DFT results

Task: estimate the RPBE on r2SCAN geometries result for Ru diffusing by the vacancy mechanism in ZrN (Fm-3m, No. 225) (substituting for Zr, as a complex with a vacant Zr site) (remark: the same calculation in r2SCAN missed its lab check; a lower path may be missing).
Answer: activation energy for diffusion with a frozen-in vacancy concentration 2.32 eV

Task: estimate the transition-state theory on rev-vdW-DF2//r2SCAN+rVV10 result for the reaction [C4H7O]* + HfCp2Me2 → Me* + [C4H7O]Hf(C5H5)2Me* (HfCp2Me2 = bis(cyclopentadienyl)dimethylhafnium) at a full inhibitor layer of butanal (bound by butanal → C4H7O* + ½ H2; 4.0 per nm²), less one molecule per cell, on clean W(110) (1.48 nm² surface unit cell, gas-phase pressure of 10 Pa) (remark: not checked against measurements; with estimated vibrations).
Answer: log10 k_fwd (k_fwd in s⁻¹, adsorbed reactant) at 250 °C 1.7